DFT results

Task: estimate the r²SCAN result for interstitial hydrogen paired with off-centre substitutional oxygen on the nickel site in nickel monosilicide [Pnma] (MnP-type, 96 sites, 4.38 Å separation, no host atom shared as a neighbour, H surrounded by 3 Ni and 2 Si, O by 3 Si).
Answer: off-center displacement of O 1.15 angstrom